Computed values

Q: What does r2SCAN-D4//ωB97X-D3(BJ) give for the gas-phase ion-pair formation e⁻ + SnMe3Ph → SnMe2Ph⁺ + CH3⁻ + e⁻ (remark: not checked against measurements)?
A: The thermochemical threshold energy at 0 K is 8.95 eV.

Task: estimate the DFT-HSE06 result for Li on Ga's site in zinc-blende GaP (space group F-43m) (in its lowest form at each charge) (remark: not checked against measurements).
Answer: transition level above valence band (-1/-2) 0.43 eV, pressure coefficient of the transition level's height above the valence band (-1/-2) -8 meV/GPa and pressure coefficient of the transition level's depth below the conduction band (-1/-2) -12 meV/GPa

Q: What does r2SCAN+rVV10 give for TiCl4 on GaN(0001) with the top Ga atoms 75% NH2- and 25% NH3-covered (molecular adsorption, coverage 0.95 nm⁻²) (remark: the slab has an unscreened polarization field)?
A: The shortest nonbonded distance from adsorbate Ti to surface N is 3.73 Å and the largest change in Ti-Cl bond length on adsorption is 0.007 Å.

Q: What does r2SCAN+rVV10 give for a surface O atom (bonded to 2 H and Hf; donating an H bond to O; 0.2 Å above the adsorbate-free surface's top heavy atom) beside intact adsorbed W(CO)6 on hydroxylated monoclinic HfO2(-111), with 2.3 terminal OH and 2.3 bridging OH per nm² (coverage 0.76 per nm²) (remark: a bond of the surface opens)?
A: The bond length O-H is 0.97 Å, the bond length O-Hf is 2.26 Å and the hydrogen-bond length from H to its acceptor (donated to O) is 2.07 Å.

Q: What does DFT-r2SCAN give for a Zn atom (bonded to 4 O; to 5 O without the defect; 2.02 Å from the defect) at an O vacancy (charge 0; the missing O was bonded to 1 In, 1 Ga and 1 Zn; nearest metals Ga at 1.4 Å, In at 1.8 Å, Zn at 2.0 Å, In at 3.6 Å and In at 3.8 Å) in amorphous indium gallium zinc oxide with an atomic ratio of In:Ga:Zn = 2:1:1 (remark: not checked against measurements; a learned potential made the glass; with the core hole its sign may differ)?
A: The initial-state Zn 1s binding-energy shift (relative to its element's mean in the defect-free film) is 0.46 eV and the initial-state Zn 1s binding-energy shift (relative to the same atom without the defect) is 0.74 eV.

Q: What does r2SCAN + T-matrix and Boltzmann transport give for Se on As's site in zinc-blende GaAs (space group F-43m) (charge +1, no free-carrier scattering, 1e20 defects/cm³) (remark: this method missed its lab check on dopants that give free carriers; the defect's scattering is probably a little low)?
A: The lattice thermal conductivity at 300 K (free paths limited by boundaries to 20 nm) is 6.68 W/(m K), the lattice thermal conductivity at 300 K (free paths limited by boundaries to 100 nm) is 14.9 W/(m K) and the lattice thermal conductivity at 300 K (free paths limited by boundaries to 1000 nm) is 27.8 W/(m K).

Task: estimate the ωB97M-V//ωB97X-D3(BJ) result for the pre-reaction complex of the gas-phase ligand exchange IrCl3 + Si2H6 → IrHCl2 + SiH3SiH2Cl (spin triplet) (remark: not checked against measurements; strong spin-orbit coupling is left out).
Answer: enthalpy at 298 K relative to the separated reactants -124.6 kJ/mol

Q: What does DD-r2SCAN give for substitutional selenium (Se_Si) in diamond cubic Si (total spin moment of 0 μB in the +2 charge state and 1 μB in the +1 charge state) (remark: such values missed their lab check)?
A: The relaxation energy (charge +2, from the geometry of charge +1) is 0.03 eV, the Huang Rhys factor (charge +2, from the geometry of charge +1) is 0.79, the effective phonon energy (charge +2, along the +2/+1 configuration coordinate) is 37 meV, the relaxation energy (charge +1, from the geometry of charge +2) is 0.03 eV, the Huang Rhys factor (charge +1, from the geometry of charge +2) is 0.79 and the effective phonon energy (charge +1, along the +2/+1 configuration coordinate) is 37 meV.

Task: estimate the rev-vdW-DF2 result for the reaction Ni(Me-amd)* → Ni* + Me-amd* on Ni/Si-terminated NiSi(111) (Me-amd: N,N'-dimethylacetamidinate) (remark: this method puts whole depositions too far uphill).
Answer: reaction energy (each species adsorbed separately) -0.07 eV

Task: estimate the DFT-r2SCAN result for Y-doped ZnO (P63mc, 6.25% of Zn sites substituted, 2.6×10²¹ cm⁻³) (periodic dopants in the neutral charge state, lattice vectors of the r2SCAN-relaxed undoped host, spin-orbit effects omitted) (remark: the same calculation in HSE06 missed its lab check).
Answer: Fermi level above the valence band edge 2.965 eV, rise of the absorption edge 1.962 eV, optical effective mass of the electrons 0.583 m_e and unscreened plasma energy 2.50 eV

Task: estimate the transition-state theory on ωB97M-V//r2SCAN+rVV10 result for the reaction hexyne → C6H10* (in which its C bonds to the surface's O; hexyne = 3-hexyne) on hydroxylated m-ZrO2(-111), bridging OH coverage 4.5 nm⁻² (cell footprint 1.33 nm², gas pressure set to 10 Pa) (remark: r2SCAN+rVV10 missed its lab check on sticking probabilities; the product can fall back, so it assumes a further step that takes 1 s; with estimated vibrations).
Answer: log10 of the net rate per site in s⁻¹, ignoring competing reactions (150 °C) -11.2, log10 of the net rate per site in s⁻¹, ignoring competing reactions (250 °C) -11.9, log10 of the net rate per site in s⁻¹, ignoring competing reactions (350 °C) -12.4 and log10 of the net rate per site in s⁻¹, ignoring competing reactions (450 °C) -12.8

Q: What does r2SCAN+rVV10 give for a surface Ti atom (bonded to 5 O, and to O of the adsorbate; 1.5 Å below the adsorbate-free surface's top heavy atom) beside the adsorbed product of the step O-H* + MoO2Cl2 → O-MoO2Cl* + HCl on hydroxylated anatase TiO2(001) at a terminal OH coverage of 4.7 nm⁻² (coverage = 0.78/nm2) (remark: the real surface's full reconstruction is left out; the product may have lower forms)?
A: The shortest bond length Ti-O is 1.79 Å, the longest bond length Ti-O is 2.24 Å and the bond length Ti-O (to the adsorbate) is 1.93 Å.

Q: What does PBEsol ΔSCF on r2SCAN geometries give for an N atom (bonded to 5 Ta at 2.11 to 2.33 Å; in the electrode's outer plane) in a stack of amorphous HfO2 between TaN(001) electrodes with 4.8 more O per nm² (remark: atoms' shifts narrowly missed their lab check; one small model of the interface; the stack has a lower, rebuilt form)?
A: The core-level N 1s binding energy (from the Fermi level, calibrated to one measured line) is 398.18 eV, the core-level N 1s binding-energy shift (relative to the mean line inside the electrode) is -0.12 eV, the initial-state part of the N 1s shift (relative to the mean line inside the electrode) is -0.08 eV and the final-state (screening) part of the N 1s shift (relative to the mean line inside the electrode) is -0.04 eV.

Q: What does LAK on r2SCAN geometries give for a Zn atom (bonded to 4 O at 1.88 to 2.01 Å) in amorphous form of InGaZnO4 (sample 2, generated by quenching, no defect introduced) (remark: such values missed their lab check; a learned potential made the glass)?
A: The quadrupole coupling C_Q of ⁶⁷Zn is 20.0 MHz.

Task: estimate the ωB97M-V//r2SCAN+rVV10 result for AlMe3 adsorbed on hydroxylated hexagonal La2O3(0001), with 10.0 OH per nm² (molecular adsorption, coverage 0.83 nm⁻²) (remark: not checked against measurements; one of several forms of this termination; counts from the monomer, though the vapour can be largely dimers; the surface is metastable, as it has a lower form; a bond of the surface opens).
Answer: adsorption energy (negative if bound) -2.38 eV

Task: estimate the DFT-PBEsol result for perovskite BaTiO3 with 1 Y and 1 Nb both substituting for Ti per 8 formula units (stress-free monoclinic Cm phase, most stable ordering found, pseudocubic frame with a ≤ b ≤ c) (remark: not checked against measurements; includes local shifts around the defects).
Answer: mean polar displacement of Ti along a 0.106 Å, mean polar displacement of Ti along b 0.106 Å and mean polar displacement of Ti along c 0.182 Å